Computed values

ωB97X-D3(BJ) predicts that gaseous IrH2F2⁻ (singlet, anion of: difluorodihydridoiridium) has a net atomic charge of iridium in the Hirshfeld scheme of 0.01 e, a Hirshfeld charge per H atom of -0.06 e and a Hirshfeld charge per F atom of -0.44 e.
ωB97X-D3(BJ) predicts that gaseous IrBr⁺ (quartet, cation of: iridium monobromide) has a net atomic charge of iridium in the Hirshfeld scheme of 0.72 e, a net atomic charge of bromine in the Hirshfeld scheme of 0.28 e, a Hirshfeld atomic spin population of iridium of 2.43 and a Hirshfeld atomic spin population of bromine of 0.57.
ωB97X-D3(BJ) gives gaseous IrOF⁻ (doublet, anion of: fluorooxoiridium) a net atomic charge of iridium in the Hirshfeld scheme of -0.25 e, a net atomic charge of oxygen in the Hirshfeld scheme of -0.40 e, a net atomic charge of fluorine in the Hirshfeld scheme of -0.35 e, a Hirshfeld atomic spin population of iridium of 0.69, a Hirshfeld atomic spin population of oxygen of 0.24 and a Hirshfeld atomic spin population of fluorine of 0.06.
ωB97X-D3(BJ) gives gaseous IrClBr3⁻ (triplet, anion of: tribromochloroiridium) a net atomic charge of iridium in the Hirshfeld scheme of 0.14 e, a net atomic charge of chlorine in the Hirshfeld scheme of -0.29 e, a Hirshfeld charge per Br atom of -0.28 e, a Hirshfeld atomic spin population of iridium of 1.50, a Hirshfeld atomic spin population of chlorine of 0.12 and a Hirshfeld spin population on each Br atom of 0.12.